Calculated properties

* amorphous Si81Li12B7 oxide: r2SCAN+rVV10 (remark: a learned potential made the glass) mass density (ρ) 2.248 g/cm³, Young's modulus 64.4 GPa, average coordination number of the cations 3.89, mean bond length 1.650 Å, ΔEf -2.90 eV per atom
* melt-quenched amorphous silicon magnesium oxynitride (Si0.95Mg0.05O0.876N0.716): DFT (r2SCAN) (remark: a learned potential made the glass) static dielectric constant 6.28
* amorphous Al40Sn35Zn25 oxide: r2SCAN with HSE06's shift (remark: a learned potential made the glass) n (λ = 633 nm) 1.920
* melt-quenched amorphous Si0.58C0.22H0.12O0.08 (ρ = 2.474 g/cm³): r2SCAN with HSE06's shift (remark: a learned potential made the glass; this method failed a lab check: refractive index) n (λ = 633 nm) 3.240
* melt-quenched amorphous Te0.418Ge0.18As0.16Si0.15Se0.092: hybrid DFT (HSE06) (remark: a learned potential made the glass) calculated energy gap excluding band tails 1.57 eV
* melt-quenched amorphous Zn0.4Al0.31Ga0.29O1.3: DFT (r2SCAN) (remark: a learned potential made the glass) static dielectric constant 10.4
* amorphous Al88La6Y6 oxynitride with 29% N: DFT (r2SCAN) (remark: a learned potential made the glass) static dielectric constant 10.3
* melt-quenched amorphous Te0.52Sb0.33Se0.15: DFT (r2SCAN) (remark: a learned potential made the glass) static dielectric constant 41.9
* melt-quenched amorphous Se0.55Ge0.33As0.12: a learned potential mass density (ρ) 4.344 g/cm³, total atomic number density 34.24 atoms/nm³, average coordination number 2.798
* amorphous Si88Zr12 oxide: r2SCAN+rVV10 (remark: a learned potential made the glass) mass density (ρ) 2.443 g/cm³, Young's modulus 58.4 GPa, average coordination number of the cations 4.09, mean bond length 1.672 Å, ΔEf -3.02 eV per atom
* melt-quenched amorphous silicon aluminum zirconium strontium oxynitride (Si0.42Al0.23Zr0.23Sr0.12O0.81N0.637): DFT (r2SCAN) (remark: a learned potential made the glass) static dielectric constant 11.9
* melt-quenched amorphous tin indium zinc oxide (In/(Sn+In+Zn) = 0.32, Zn/(Sn+In+Zn) = 0.31): DFT (r2SCAN) (remark: a learned potential made the glass) static dielectric constant 15.7
* amorphous Ge47As14Sb8Te31: r2SCAN with HSE06's shift (remark: a learned potential made the glass) n (λ = 1550 nm) 4.849
* melt-quenched amorphous zirconium hafnium oxynitride (Zr0.58Hf0.42O0.959N0.694): r2SCAN with HSE06's shift (remark: a learned potential made the glass) calculated Tauc-plot optical bandgap 3.21 eV, n (λ = 633 nm) 2.500
* melt-quenched amorphous Se0.61Ge0.3Te0.09: r2SCAN with HSE06's shift (remark: a learned potential made the glass; this method failed a lab check: Tauc gap, between like materials) calculated Tauc-plot optical bandgap 1.60 eV
* melt-quenched amorphous In0.82Zn0.13Si0.05Ox: r2SCAN+rVV10 (remark: a learned potential made the glass) mass density (ρ) 6.573 g/cm³, Young's modulus 108 GPa, average coordination number of the cations 5.41, mean bond length 2.128 Å, ΔEf -1.83 eV per atom
* melt-quenched amorphous silicon zirconium oxynitride (Si0.79Zr0.21O0.332N1.112): r2SCAN+rVV10 (remark: a learned potential made the glass) mass density (ρ) 3.550 g/cm³, Young's modulus 188 GPa, average coordination number of the cations 4.38, mean bond length 1.853 Å, ΔEf -1.58 eV per atom
* melt-quenched amorphous Se0.54Ge0.3Si0.16: DFT (r2SCAN) (remark: a learned potential made the glass) static dielectric constant 13.4
* melt-quenched amorphous SiH (atomic ratio Si:H = 57:43, ρ = 1.790 g/cm³): r2SCAN with HSE06's shift (remark: a learned potential made the glass; this method failed a lab check: refractive index) n (λ = 633 nm) 3.059
* amorphous Si18Ge5Te77: r2SCAN with HSE06's shift (remark: a learned potential made the glass; this method failed a lab check: Tauc gap, between like materials) calculated Tauc-plot optical bandgap 0.932 eV
* amorphous Ge22Se66S12: DFT (r2SCAN) (remark: a learned potential made the glass) static dielectric constant 7.14
* amorphous Hf74Si26 oxynitride with 43% N: r2SCAN+rVV10 (remark: a learned potential made the glass) mass density (ρ) 8.293 g/cm³, Young's modulus 162 GPa, average coordination number of the cations 5.46, mean bond length 2.054 Å, ΔEf -2.62 eV per atom
* melt-quenched amorphous zinc tin oxide (Sn/(Zn+Sn) = 0.25): DFT (r2SCAN) (remark: a learned potential made the glass) static dielectric constant 13.0
* melt-quenched amorphous Ge0.38Se0.26Te0.21Sb0.15: r2SCAN with HSE06's shift (remark: a learned potential made the glass; this method failed a lab check: Tauc gap, between like materials) calculated Tauc-plot optical bandgap 0.661 eV